| Formula | Space group | System | Theory | Remark | Result |
|---|---|---|---|---|---|
| Li2HfN2 | #164 | - | HSE | - | calculated electronic band gap 2.97 eV |
| SbNO | #9 | +1% biaxial strain in the (001) plane, other dimensions held | r²SCAN | - | strain energy per atom 0.671 meV per atom; average in-plane normal stress (+ tensile, − compressive) 0.530 GPa |
| CrGaNbVO8 | #8 | - | HSE | - | calculated electronic band gap 4.08 eV |
| InGa3TeSe2S | #8 | - | SevenNet-0+D3(BJ) (machine-learned potential) | - | polycrystalline shear modulus in the Voigt-Reuss-Hill approximation 12.56 GPa; Young's modulus E in the Hill approximation 32.59 GPa; maximum zone-centre phonon frequency ω_max of the modelled cell 281.3 cm⁻¹; ΔH_mix relative to In4TeSe2S (Cm) and Ga4TeSe2S (Cm) 5.256 meV per atom; νH 0.297 |
| Cs5AgI4 | #139 | - | r²SCAN | - | electron effective mass 0.53 m0 |
| Hf4ZnSnO2 | #187 | - | SevenNet-l3i5 (machine-learned potential) | - | formation energy per atom -1.27 eV/atom |
| MnIrCoPb | #216 | at 12 GPa | HSE | - | minimum optical phonon frequency ω_min at the Γ point (imaginary modes negative) 160.5 cm⁻¹ |
| BeMg4S3Te2 | #160 | - | GGA-PBEsol | - | compression modulus 49 GPa |
| Zn4As2IBr | #82 | - | GGA-PBEsol | - | calculated electronic band gap 1.12 eV |
| RaSr2Se3 | #164 | -1% biaxial strain in the (11-20) plane | r²SCAN | - | average volume per atom 33.3 Å3/atom |
| Sc2PdSi2 | #127 | - | HSE | without LO-TO splitting | highest optical phonon frequency at Γ 412 cm⁻¹ |
| SrPbTi2O6 | #25 | on the lattice of CaPbTi2O6 | HSE | - | mean NN distance 1.969 Å; mean bond length between the Sr site and its 8 nearest neighbours 2.594 Å |
| CsKHgF6 | #156 | - | r2SCAN+rVV10 | - | calculated electronic band gap 0.00 eV |
| Nb2Mo4IrPt | #6 | - | GGA-PBEsol | - | electronic DOS in a window of about ±0.2 eV centered on the Fermi energy 1.135 states/eV per atom; polycrystalline shear modulus in the Voigt-Reuss-Hill approximation 102.0 GPa; Young's modulus E in the Hill approximation 271.8 GPa; νH 0.332; longitudinal acoustic velocity (polycrystalline average) 5.666 km/s; aggregate shear-wave velocity VS 2.839 km/s |
| LaNiMnGe2 | #22 | - | r²SCAN | - | average volume per atom 18.4 Å3/atom |
| RhCu7 | P4/mmm | - | GGA-PBEsol | - | average volume per atom 11.7 Å3/atom |